Computed values

## SnSiGe4N8 (C2/m)
DFT (LDA) results
cell volume per atom: 9.9 Å^3/atom